First-principles data

compound	space group	functional	result
monoclinic NpCu₂Cl₆	P2₁/c, no. 14	r²SCAN+U+rVV10	mean Bader charge (Cu) 0.66 e; mean Bader charge (Np) 2.27 e; mean Bader charge (Cl) -0.60 e
Cs2V5O13	I4mm	r²SCAN+U	mean Bader basin volume (Cs) 34.8 Å³; mean Bader basin volume (V) 7.9 Å³; mean Bader basin volume (O) 17.9 Å³
monoclinic PaScS₄	C2/m, no. 12	r²SCAN+rVV10	electrons per atom (filled shells, Sc 3d) 1.6; electrons per atom (filled shells, Pa 6d) 2.7; electrons per atom (filled shells, Pa 5f) 1.7; band centre from the valence band top (filled shells, Pa 5f) -1.42 eV; electrons per atom (filled shells, S 3p) 4.5; band centre from the valence band top (filled shells, S 3p) -2.03 eV
tetragonal Fe₂TmGe₂	I4/mmm, no. 139	r2SCAN	formation energy -0.46 eV per atom
monoclinic KRbSiTe₂S	C2/m, no. 12	r²SCAN+rVV10 shifted to the HSE06 gap	refractive index at 589 nm (along b) 2.04; refractive index at 589 nm (at 59° from c) 2.23; refractive index at 589 nm (at 21° from a) 2.39
Pd8AlSe2	C2/m	r2SCAN	reflectance (450 nm) 48 %; reflectance (550 nm) 55 %; reflectance (633 nm) 59 %; reflectance (650 nm) 59 %
C17H12BrFN2O2	P-1	r²SCAN+rVV10	volume 10.4 Å³ per atom
tetragonal calcium dichloride	-	r²SCAN+rVV10	electron effective mass 0.95 electron masses
tetragonal Al₄ZnCu₃Y₂	P4̄m2, no. 115	r2SCAN	shear modulus 46.9 GPa; Young's modulus 121 GPa; Poisson ratio 0.29; density 5.18 g/cm³; hydrostatic bulk modulus 97.4 GPa; universal anisotropy index 0.34
tetragonal HgPd₅Se	P4/mmm, no. 123	r2SCAN	permittivity at 633 nm (ε1) -6.5; permittivity at 633 nm (ε2) 22
monoclinic Rh₄SiAs₃	Pm, no. 6	r2SCAN	mean Bader charge (Rh) -0.27 e; mean Bader charge (Si) 0.83 e; mean Bader charge (As) 0.09 e
orthorhombic ThAgCsS₃	Cmcm, no. 63	r²SCAN+rVV10 shifted to the HSE06 gap	refractive index at 589 nm (along a) 2.48; refractive index at 589 nm (along b) 2.27; refractive index at 589 nm (along c) 2.47
orthorhombic Al₅Ni₃Zr₂	Cmc2₁, no. 36	r2SCAN	resistivity times mean free path along worst axis 79.7 ×10⁻¹⁶ Ω m²
tetragonal Ga₄Ru₅Cr	P4/mmm, no. 123	r2SCAN	resistivity times mean free path along worst axis 57.3 ×10⁻¹⁶ Ω m²
orthorhombic Sr₂H₃F	Pmc2₁, no. 26	r2SCAN	mean Bader basin volume (Sr) 18.0 Å³; mean Bader basin volume (H) 11.9 Å³; mean Bader basin volume (F) 15.2 Å³
rhombohedral Co₂Mn₃	R3̄m, no. 166	r2SCAN	plasma frequency 2.60 eV; rms Fermi velocity 2.05 ×10⁵ m/s; resistivity times mean free path 17.0 ×10⁻¹⁶ Ω m²; lowest plasma frequency 2.20 eV; highest plasma frequency 2.78 eV; resistivity times mean free path along best axis 15.6 ×10⁻¹⁶ Ω m²